DFT results

Calculations on YSc2In3 (P4/mmm) with r2SCAN yield an electronic density of states at the Fermi level N(EF) of 0.41 per eV per atom.
Calculations on Ti2MoGa (P4/mmm) with r2SCAN yield an electronic density of states at the Fermi level N(EF) of 0.58 per eV per atom.
With r2SCAN, we obtain for RuPt2 (Cmcm) an electronic density of states at the Fermi level N(EF) of 1.14 per eV per atom.
With r2SCAN, we obtain for Mg2Pt3Zn2 (C2/m) an electronic density of states at the Fermi level N(EF) of 0.30 per eV per atom.
With r2SCAN, we obtain for Pd2CuAg5 (Pbam) an electronic density of states at the Fermi level N(EF) of 0.31 per eV per atom.
Calculations on HfReSi2 (Pbam) with r2SCAN yield an electronic density of states at the Fermi level N(EF) of 0.48 per eV per atom.
Calculations on Y3CoGa3Sn2 (P-62m) with r2SCAN yield an electronic density of states at the Fermi level N(EF) of 0.34 per eV per atom.
With r2SCAN, we obtain for Sr4Ca3 (Immm) an electronic density of states at the Fermi level N(EF) of 0.44 per eV per atom.